Q: What does DD-PBE0 on HSE06 geometries give for chromium in an interstitial position adjacent to substitutional carbon in silicon-I (charge 0, spin 2, about Cs symmetry, nucleus: Si with 4 Si at 2.36 Å, 3.3 Å from the atom with the most spin)?
A: The spin-up minus spin-down electron count in the atom's Voronoi cell is 0.021 electrons.

Task: estimate the DD-PBE0 on HSE06 geometries result for interstitial N in monoclinic HfO2 in P21/c (charge +2, spin 1/2, about C1 symmetry, nucleus: Hf with 7 O at 2.03 to 2.43 Å, 3.28 Å from the atom with the most spin).
Answer: spin-up minus spin-down electron count in the atom's Voronoi cell 0.007 electrons